Calculations on the (Vac_N–As_N) defect complex in wurtzite gallium nitride (P63mc) (charge 0, spin 1/2, about Cs symmetry, nucleus: Ga with 4 N at 1.92 to 1.94 Å, 6.19 Å from the atom with the most spin) with DD-PBE0 on HSE06 geometries (remark: the isotropic part lacks core polarization) yield an A_iso(⁶⁹Ga) of 58.5 MHz and a dipolar hyperfine coupling T(⁶⁹Ga) (A∥ = A_iso + 2T) of 5.02 MHz.